- Y2MnGa3 (P63/mmc), (10-10) slab, slab thickness = 14.3 Å: HSE magnetic moment 0.6 μB/atom
- FeCoNi3 (I4mm), (110) surface, 3.5 Å film: GGA-PBEsol magnetic moment 1.3 μB/atom
- VPd5 (Cmmm), (010) slab, slab thickness = 22.8 Å: HISS magnetic moment 0.3 μB/atom
- LaY2Fe9 (R-3m): GGA-PBEsol magnetic moment 1.3 μB/atom